Simulation summary

vdW-DF-C09 predicts that K2TaNbO6 (P4mm) (-1% biaxial strain in the (001) plane) (remark: doubtful) has a reciprocal of the direction-averaged inverse hole effective mass of 1.450 mₑ. PBEsol predicts that SnGe2SiO8 (Cmmm, orthorhombic) (-1% uniaxial strain along [100]) has a frequency of the lowest Γ-point optical mode (negative values denote imaginary frequencies) of 145.8 cm-1, a ⟨ε_∞⟩ of 4.223 and a mean long-wavelength refractive index of 2.055. PW91 predicts that a sheet of HfZrO4 has an ionization energy of 8.19 eV. MACE-MPA-0+D3(BJ) (machine-learned potential) predicts that GaAl2N3 (P6_3mc, hexagonal) has an E − E(P3m1 order, 17% unlike pairs) of 1.547 meV atom⁻¹. PBE+D3(BJ) predicts that SnPtSe4 (P3m1, trigonal) has a near-Fermi-level density of states (DOS, window half-width ≈ 0.2 eV) of 0.178 states/eV per atom. SevenNet-l3i5 (machine-learned potential) predicts that LaScO3 (P3m1, trigonal) has an elastic stiffness c11 of 162.5 GPa, an elastic stiffness c12 of 129.4 GPa, an elastic stiffness c13 of 56.44 GPa, an elastic stiffness c33 of 100.3 GPa and an elastic stiffness c44 of 48.11 GPa. PBE gives CuPt-ordered InGaSb2 (R3m) a frequency of the lowest Γ-point optical mode (negative values denote imaginary frequencies) of 35.13 cm-1. MS2 predicts that MgCdZn8O10 (P3m1, trigonal) (+2% uniaxial strain along [1-100]) has a calculated band gap of 0.30 eV. PET-MAD-S 1.6 (machine-learned potential) gives Au4Ag (R-3m, rhombohedral) an E_form of -0.02 eV atom⁻¹. Experiment gives InGaO3 (β-Ga2O3 type, C2/m) a band gap of 3.3 eV (approximate). PBEsol predicts that InGaO3 (R3c, rhombohedral) has a calculated band gap of 1.67 eV. PBEsol gives TiTaC (Imma) (+0.75% biaxial strain in the (001) plane) (remark: doubtful: the average over energy may be far from the value at the Fermi level itself, and can even change the other way) a near-Fermi-level density of states (DOS, window half-width ≈ 0.4 eV) of 0.623 states/eV per atom. PBE gives WVO4 (Cmmm, orthorhombic) (-1% biaxial strain in the (010) plane) a near-Fermi-level density of states (DOS, window half-width ≈ 0.2 eV) of 0.451 states/eV per atom, a degree of spin polarisation around E_F of 52.88 %, a highest spin moment of any atom of 1.634 μ_B, a strain energy E_s of 4.254 meV atom⁻¹ and a mean in-plane stress (negative in compression) of -6.036 GPa.